First-principles data

Within r²SCAN+rVV10//rev-vdW-DF2, the reaction CH3CH* → CH2CH* + H* on Ru(10-11) (remark: not checked against measurements) is found to have a surface reaction energy ΔE, each adsorbate in its own cell of -0.35 eV.

the reaction Mo(PF2)2(PF3)2* → Mo(PF2)(PF3)2* + PF2* on Mo(110) was studied in RPBE//rev-vdW-DF2 (remark: this method puts whole depositions too far uphill), where its surface reaction energy ΔE, each adsorbate in its own cell equals 0.15 eV.

Within r²SCAN+rVV10, the reaction Si-O + NH3 → Si-NH2 + H-O of one molecule with one Si-O bond in bond-switch-generated a-SiO2 of normal density (single typical site: bond length 1.62 Å, Si under attack with 4 O neighbors, departing O with 2 Si neighbors and a bond angle of 157°) (remark: this method missed its lab check on reaction energies; the glass is a bond-switching model) is found to have a reaction energy relative to the gas-phase molecule and the pristine glass (negative = exothermic) of 1.26 eV.

Within rev-vdW-DF2, the reaction Zn(Me-amd)* → Zn* + Me-amd* on Ir(111) (Me-amd: N,N'-dimethylacetamidinate) (remark: this method puts whole depositions too far uphill) is found to have a surface reaction energy ΔE, each adsorbate in its own cell of -0.34 eV.